| crystal | space group | theory | incompressibility [GPa] | lab value |
|---|---|---|---|---|
| zinc-blende SiGe | F-43m | revPBE | 75 | - |
| Au2Tl3Ga | Fmm2 | PET-OMAD-S (machine-learned potential) | 49 | - |
| As$_{4}$Ga$_{5}$Sb | R3m | PBE | 56 | - |
| AlIn$_{3}$NSb$_{3}$ | R3m | MACE-MPA-0 (machine-learned potential) | 51 | - |
| AlCu$_{2}$Ni | F$\bar{4}$3m | r²SCAN | 168 | - |
| GeO$_{8}$SiSn$_{2}$ | Immm | PBE | 188 | - |
| PdPtS$_{2}$ | P2/m | MACE-MPA-0 (machine-learned potential) | 110 | - |
| Cd$_{4}$HgSe$_{5}$ | Imm2 | Stillinger-Weber (force field) | 53 | - |
| CaF$_{3}$Rb | Pm$\bar{3}$m | PET-MAD-S 1.6+D3(BJ) (machine-learned potential) | 55 | bulk modulus = 50.33 GPa (perovskite, 298 K, adiabatic, ultrasonic pulse) |
| elemental silver | - | MACE-MPA-0 (machine-learned potential) | 82 | bulk modulus = 101 GPa |
| AlIn$_{3}$P$_{2}$Sb$_{2}$ | Pmm2 | MACE-MPA-0 (machine-learned potential) | 53 | - |
| In2PSb | P3m1 | PET-OMAD-S (machine-learned potential) | 50 | - |